Calculated properties

Within PET-MAD-S 1.6 (machine-learned potential), GeOs$_{2}$Ti (Fm$\bar{3}$m, #225) is found to have an atomic volume of 14.1 Å³ per atom.